Computed values

Si-O bond breaking (Al silicate cluster: Si(OH)3-OAl(OH)2(H2O), etchant: HF + H3O⁺, solvent: water), 3 further explicit waters, etchant at 1 mol/L, its parts already together, associative path | ωB97M-V/SMD//B3LYP-D4 (remark: this method missed its lab check; includes the metal's uptake of water; the metal may hold too few waters; forms with a further bridge, which can be much lower, were left out) | electronic energy of the exit-channel complex relative to the separated-reactant asymptote -121.7 kJ mol⁻¹
α-quartz silicon(IV) oxide in P3_221, substitutional Os impurity at the Si site, net spin 1 μB at charge +1 and 0 μB at charge 0 | HISS (remark: the spin is unsure; from an extrapolated curve; such barriers missed their lab check, and real ones can be far lower) | classical barrier for hole capture at charge state 0 (configuration-coordinate diagram) 1.48 eV
a single Pt adatom on two layers of pseudomorphic Pt on Ir(111) | transition-state theory on RPBE with r2SCAN+rVV10's prefactor (remark: not checked against measurements; the added element's arrangement is assumed) | jump rate per path along the easiest diffusion direction at 25 °C 2e+08 s⁻¹ | jump rate per path along the easiest diffusion direction at 100 °C 1.3e+09 s⁻¹ | jump rate per path along the easiest diffusion direction at 250 °C 1e+10 s⁻¹ | jump rate per path along the easiest diffusion direction at 400 °C 3.2e+10 s⁻¹
zinc blende ZnS in F-43m, sulfur divacancy, in its lowest form at each charge | DFT-HSE06 (remark: not checked against measurements) | thermodynamic transition level ε(+2/0) relative to the valence band maximum at a hydrostatic volumetric strain of -1.5% 1.696 eV | thermodynamic transition level ε(+2/0) relative to the valence band maximum at a hydrostatic volumetric strain of +1.5% 1.944 eV | (+2/0) transition level above the valence band maximum under +2% biaxial (001) in-plane strain, for the lowest-energy orientation 1.894 eV | defect level E(+2/0) − Ev in the most stable orientation, uniaxially stressed along [110] to +1% strain 1.829 eV